silyl-transfer reaction RuCl4 + SiHCl3 → Ru(SiCl3)Cl3 + HCl in the gas phase
functional: ωB97X-D3(BJ)
H–Si bond length (reacting bond, second reactant): 1.47 Å
second-reactant Mayer bond order for the H–Si bond that undergoes reaction: 0.94

silyl-transfer reaction RhCl3 + SiHCl3 → Rh(SiCl3)Cl2 + HCl in the gas phase
functional: ωB97X-D3(BJ)
H–Si bond length (reacting bond, second reactant): 1.47 Å
second-reactant Mayer bond order for the H–Si bond that undergoes reaction: 0.94